Simulation summary

4H-SiC, Ag-for-Si substitution, 4H polytype, neutral defect on the hexagonal Si site with 3 unpaired electrons by PBEsol (remark: from a small supercell, whose images affect the defect strongly) → on-site force constant of Ag along the softest direction 11.7 eV/Å², intermediate principal on-site spring constant k_mid of silver 12.0 eV/Å², Ag self-force constant along the stiffest principal axis 12.0 eV/Å²
C [Fd-3m, No. 227], substitutional Ag dopant, charge state 0, 3 unpaired spins by PBEsol (remark: from a small supercell, whose images affect the defect strongly) → direction-independent on-site spring constant k of silver 35.9 eV/Å²
MgO [Fm-3m], Ag on Mg's site, charge -1 by PBEsol → direction-independent on-site spring constant k of silver 7.9 eV/Å²
GaN, Ag-for-Ga substitution, net charge -2 e by r2SCAN → on-site force constant of Ag along the softest direction 5.6 eV/Å², intermediate principal on-site spring constant k_mid of silver 5.6 eV/Å², Ag self-force constant along the stiffest principal axis 7.6 eV/Å²